Simulation summary

| Formula | Space group | Functional | Remark | Formation energy [eV/atom] |
|---|---|---|---|---|
| TaNi6Cd | P4/mmm | MACE-MPA-0 (machine-learned potential) | - | -0.18 |
| AsP3Te6 | Pm | rSCAN | doubtful: it includes the strain energy of another functional's geometry | 0.15 |
| ZrPd2Mg | Fm-3m | DFT-PBEsol | - | -0.69 |
| HfZrTiN3 | P6_3mc | DFT-PBEsol | - | -1.81 |
| ZnLaNi2As2 | P-3m1 | r2SCAN+rVV10 | - | -0.75 |
| Sn4Se7S | Cm | rVV10 | - | -0.32 |
| Co4HfV3 | Im-3m | TPSS | doubtful: it includes the strain energy of another functional's geometry | -0.13 |
| TaWMo2 | C2/m | DFT-PBEsol | - | -0.09 |
| CdTa3B8 | P6/mmm | r2SCAN+SOC | - | -0.42 |
| Hf6NiSb2 | P-62m | DFT-HSE06 | - | -0.57 |
| Sc6Pd3LiAg2 | Immm | SevenNet-0 (machine-learned potential) | - | -0.58 |
| In3AlP2Sb2 | Pmm2 | DFT (LDA) | doubtful: it includes the strain energy of another functional's geometry | -0.15 |
| Mo2CrS2Se4 | P3m1 | rVV10 | not the ground state; doubtful | -0.60 |
| PbSnS2 | R-3m | WC | - | -0.58 |
| Mo2PdTe3Se3 | R3 | MS-PBEl | doubtful: it includes the strain energy of another functional's geometry | -0.10 |
| LaNiGa3 | I4mm | AM05 | - | -0.65 |